Calculated properties

Compound; Symmetry; System; Method; Result
FeCo2PtNi4; Pmmm, #47; -; HSE06 hybrid DFT; magnetic moment per atom 1.41 Bohr magnetons per atom
Ru4Pd4Ni; I4/mmm, #139; ε_[001] = +1%, uniaxial; r2SCAN meta-GGA; volume per atom 14.0 A^3/atom